Simulation summary

Crystal; Symmetry; System; Theory; Remark; Result
YBCO6.5; Fmmm, No. 69; -; r2SCAN; -; "hole effective mass along a 0.44 mₑ; hole eff. mass (b direction) 0.44 mₑ; hole effective mass along the c axis 42 mₑ"
VMnAl; I4mm, No. 107; -; r2SCAN; -; "relative change in magnetic moment per unit volumetric strain, (dM/M)/(dV/V) 1.41; bulk modulus 104 GPa"
Ba₆P₂I₃Br; C2/m, No. 12; -; r²SCAN+rVV10; metallic, and in good metals electrons carry most of the heat; "Pugh's ratio B/G 1.93; longitudinal speed of sound 3.28 km/s; transverse acoustic velocity 1.82 km/s; average speed of sound 2.03 km/s; TD 178 K; lower limit of lattice thermal conductivity 0.34 W/m·K"
KCoNp₂S₄; Cmcm, No. 63; 237Np Mössbauer spectrum; r2SCAN; -; neptunium isomer shift referenced to NpAl₂ 24 mm/s